DFT results

We ran r2SCAN+rVV10 on KTlCO3 (space group P-3m1) and found that its volume per atom is 16.0 A^3/atom.
We ran DFT-r2SCAN on PbFCl-type gadolinium oxychloride and found that its magnetization M is 0.00 μB per atom.
When LaSbS3 (space group Pna21) is calculated with DFT-r2SCAN, the magnetization M is 0.00 μB per atom.
When Ca16Zr15WO48 (space group P-1) is calculated with r2SCAN0 (remark: the magnetic order is undecided), the largest atomic magnetic moment is 0.90 μB and the magnetic polarization J is 0.02 T.